According to r2SCAN, Y3RuIn5 (space group P-62m) (remark: metallic, and in good metals electrons carry most of the heat) has a bulk over shear modulus of 1.75, a longitudinal sound speed of 4.25 km/s, a transverse sound speed of 2.42 km/s, a mean sound speed of 2.69 km/s, a Debye temperature of 277 K and a minimum lattice thermal conductivity of 0.61 W/(m K).